First-principles data

Task: estimate the DFT-LDA result for SnCdHg2Se4 [I-42m] (remark: doubtful: it includes the strain energy of another functional's geometry).
Answer: mixing enthalpy with respect to I-42m SnHg3Se4 and I-42m SnCd3Se4 2.836 meV atom⁻¹